ωB97M-V/SMD//B3LYP-D4 predicts that the second transition state in the aqueous cleavage of the Ge-Ge bond of Ge(OH)3-GeH3 (a cluster model of germanium) by F⁻ with NH4⁺ (3 further explicit waters, etchant at 1 mol/L, its parts already together, associative path; at this point: Ge-Ge breaks) has a Ge-Ge Wiberg bond order (bond to the leaving group) of 0.07, an IAO atomic charge at the Ge centre of 1.81 e and a leaving Ge atom charge (IAO) of -0.38 e.